First-principles data

sinoite (Si2N2O), Cu atom occupying a Si lattice site, charge 0, spin 3/2, about C1 symmetry, nucleus: Cu with 1 O at 1.81 Å and 3 N at 1.87 to 1.89 Å, part of the defect and with the most spin by r²SCAN on HSE06 geometries (remark: not checked against measurements) => copper-63 quadrupolar coupling constant 29.6 MHz
calcium–xenon neutral-atom pair in isolation, Φ = V/VC, with VC the bare-nucleus Coulomb repulsion, lowest electronic state found by scalar-relativistic r²SCAN (remark: not checked against measurements) => interatomic screening function at 1.2 Å separation 0.00739, interatomic screening function at 1.3 Å separation 0.00574, interatomic screening function at 1.4 Å separation 0.00451, interatomic screening function at 1.5 Å separation 0.00355, interatomic screening function at 1.6 Å separation 0.00275, interatomic screening function at 1.8 Å separation 0.00165
Ti at the Σ5 symmetric tilt grain boundary on the (210) plane with [001] tilt axis in fcc Rh, Rh-site substitution, d = 2.8 Å from the GB plane, GB area per solute 0.81 nm² by DFT-r2SCAN (remark: this method missed its lab check) => dopant or impurity segregation energy, bulk Rh substitutional site as zero (negative if trapped) -0.07 eV
bare Ru(0001), surface Ru atom (bonded to 9 Ru, and to O and C of the adsorbate; level with the adsorbate-free surface's top heavy atom; one of 2 alike) beside reacted tricarbonyl(1,3-cyclohexadiene)ruthenium (split into C8H8O2Ru (on Ru) and CO (on Ru)), coverage 0.99 per nm² by PBEsol ΔSCF on r²SCAN+rVV10 geometries (remark: its lab check passed, but had no case like this; other products may be lower) => Ru 3d5/2 core-electron binding energy (CEBE) from EF on a scale anchored to one measured line 279.84 eV, Ru 3d5/2 relative binding energy (substrate line set to zero) -0.15 eV
gaseous RuCl2(CO)⁻, anion of: carbonyldichlororuthenium by ωB97M-V//ωB97X-D3(BJ) => ground state multiplicity M 2
aqueous [Hf(C4H4O6)(H2O)6]²⁺, square antiprismatic, singlet, ligand bound by 1 alcohol O and 1 carboxyl O, protonated at alcohol O and carboxyl O; ligand, in any protonation state: L-tartrate by B3LYP-D4/C-PCM with no outer waters => bond length from Hf to the ligand's alcohol O 2.010 Å, distance from the Hf center to the coordinated carboxyl oxygen 2.165 Å, minimum Hf–O(H2O) bond distance 2.242 Å, max. hafnium–water bond length r(Hf–Ow) 2.298 Å
(2×1) Si(001) with H termination everywhere else, band of the umbrella of SiH3 bonded to Ge (one mode per cell) at the reacting site after the step SiH3Cl(g) → SiH3* + Cl* (at neighbouring atoms of two dimers in one row (bare Ge and bare Ge)), cell area 2.4 nm² by DFT-PBEsol (remark: not checked against measurements; the product may have lower forms) => infrared band strength per cell for out-of-plane polarisation 110 km/mol
a-InGaZnO4 (cooling rate 270 K/ps), O atom (bonded to 1 In and 2 Ga; 2.37 Å from the defect) at interstitial H (charge -1; as a hydroxyl; nearest metals Zn at 2.1 Å, Ga at 2.3 Å, Ga at 2.5 Å, In at 2.9 Å and In at 3.2 Å) by DFT-r2SCAN (remark: not checked against measurements; a learned potential made the glass; metals trap two of the electrons, and in HSE06 such forms are almost never as stable as charge +1; includes a lasting rearrangement of the glass; without the cell's charged background, about 0.2 eV higher per unit of positive charge; with the core hole its sign may differ) => initial-state O 1s binding energy relative to the average for oxygen in the defect-free film -0.18 eV, initial-state O 1s core-level binding energy shift relative to the same atom in the defect-free structure -0.46 eV
one K atom on free-standing monolayer 1H-MoS2 with two neighbouring empty S columns by rev-vdW-DF2 on r²SCAN+rVV10 geometries (remark: the same calculation in r2SCAN+rVV10 missed its lab check) => E_sheet + E_free atom − E_sheet+atom at the most stable site 2.90 eV, transition-state energy for penetration relative to the free atom 2.34 eV, energy at the most stable site relative to an adatom on the pristine sheet -1.29 eV, energy of the penetration transition state referenced to the adatom on the pristine sheet 3.96 eV
scandium–iron neutral-atom pair in isolation, lowest state found, E(AB) − E(A) − E(B) by scalar-relativistic PBE0 (remark: not checked against measurements) => interatomic potential at 1.1 Å 29.75 eV, interatomic potential at 1.2 Å 16.01 eV, interatomic potential at 1.3 Å 7.970 eV, interatomic potential at 1.4 Å 3.596 eV, interatomic potential at 1.5 Å 1.487 eV, interatomic potential at 1.6 Å 0.137 eV
EtSH adsorbed on bare monoclinic ZrO2(-111), adsorbed without dissociation, 0.75/nm² by ωB97M-V//r²SCAN+rVV10 (remark: not checked against measurements) => E_ads (negative for stable adsorption) -1.08 eV
the gas-phase silylation Al(CH3)2Cl + SiHCl3 → Al(SiCl3)(CH3)Cl + CH4 by PBE0-D3(BJ)//ωB97X-D3(BJ) (remark: not checked against measurements) => ΔHr(T = 298 K) -12.7 kJ mol⁻¹
initially bare Ge(100), with buckled dimers (p(2×2)), after adsorbing 6.3 F per nm², removal of one surface atom as GeF2(g), 1.28 nm² cell by HSE06//r²SCAN+rVV10 (remark: not checked against measurements; an upper bound) => E_removal (easiest site found, any ligands from the surface) 2.62 eV
α-quartz SiO2 [P3221, trigonal], As atom occupying a Si lattice site, charge 0, spin 1/2, about C2 symmetry, nucleus: O with 1 Si at 1.62 Å and 1 As at 1.82 Å, 1.82 Å from the atom with the most spin, mean of 2 alike by r²SCAN on HSE06 geometries (remark: this charge is never the stable one; in a test radical the isotropic part was over 25% off the all-electron value) => a_iso(¹⁷O) -138 MHz, oxygen-17 anisotropic hyperfine constant b, defined by A∥ = a + 2b -40.4 MHz
Ruddlesden-Popper phase Sr4Ti3O10, (001) film at 0% biaxial strain, space group Cmce, the ideal Ruddlesden-Popper cell's axes a ≤ b by PBEsol on r²SCAN+rVV10 geometries (remark: this method missed its lab check; its symmetry isn't settled) => ion-clamped dielectric constant in the a direction 5.75, high-frequency dielectric constant along b 5.75, c-axis electronic dielectric constant 5.51
gas-phase dissociation CoCp(OH2) → Co(OH2) + Cp by B2GP-PLYP-D3(BJ)//ωB97X-D3(BJ) (remark: not checked against measurements) => D_0 3.61 eV
an isolated pair of neutral Sc and Sn atoms, lowest electronic state found, head-on collision, by centre-of-mass energy by scalar-relativistic Hartree-Fock (remark: not checked against measurements) => distance of closest approach at 1000 eV 0.606 Å, distance of closest approach at 3000 eV 0.4159 Å
Al5Mo [R-3c, rhombohedral], C interstitial defect by LAK + defect scattering theory (remark: not checked against measurements) => isotropic average of the dilute-limit defect resistivity per at.% 21.9 μΩ cm per at.%
OH-covered Cu2O(100) (5.6 bridging OH per nm²), a model for native Cu oxide, tricarbonyl(trimethylenemethane)ruthenium adsorbed on a full inhibitor layer of aniline (bound by aniline + OH* → C6H6N* + H2O; 4.2 per nm²), supercell area 1.43 nm², p_gas = 10 Pa by transition-state theory on rev-vdW-DF2//r²SCAN+rVV10 (remark: not checked against measurements; with estimated vibrations) => log10 of the equilibrium fractional coverage by the intact molecule at 250 °C, ignoring reactions -10.3
amorphous In-Ga oxide (In:Ga = 1:1), Ga atom (bonded to 4 O; 3.35 Å from the defect) at interstitial H (charge -1; as a hydroxyl; nearest metals Ga at 2.5 Å, In at 2.6 Å, Ga at 2.8 Å, In at 3.2 Å and In at 3.3 Å) by HSE06 on r²SCAN geometries (remark: such values missed their lab check; a learned potential made the glass; metals trap two of the electrons, and in HSE06 such forms are almost never as stable as charge +1) => ⁷¹Ga quadrupolar coupling constant C_Q -24.5 MHz
gas-phase ion-pair formation e⁻ + GeHEt3 → GeHEt2⁻ + C2H5⁺ + e⁻ by B2GP-PLYP-D3(BJ)//ωB97X-D3(BJ) (remark: not checked against measurements) => thermochemical threshold at 0 K 10.03 eV
bare W(110) surface, tetraisopropoxohafnium adsorbed, supercell area 1.48 nm², p_gas = 10 Pa by transition-state theory on r²SCAN+rVV10 => log10 of the equilibrium fractional coverage by the intact molecule at 250 °C, ignoring reactions 0.0
gas-phase reaction InF → In + F by a collision-limit estimate on ωB97M-V//PBE0-D3(BJ) (remark: not checked against measurements; spin-orbit coupling is treated only roughly) => log10 of the upper limit to the high-pressure-limit rate constant (s⁻¹) at 200 °C -42.3, log10 of the upper limit to the high-pressure-limit rate constant (s⁻¹) at 300 °C -32.3, log10 of the upper limit to the high-pressure-limit rate constant (s⁻¹) at 400 °C -25.3
amorphous Al2O3 with 7.2 OH per nm², surface Al atom (bonded to 5 O, and to O of the adsorbate; 2.0 Å below the adsorbate-free surface's top heavy atom) beside intact adsorbed iPrOH, coverage 0.90 per nm² by r²SCAN+rVV10 (remark: one small patch, and a learned potential made the glass; the surface is metastable, as it has a lower form) => distance from Al to its nearest bonded O neighbour 1.84 Å, longest Al–O bond 2.06 Å, bond length between surface Al and adsorbate O 1.97 Å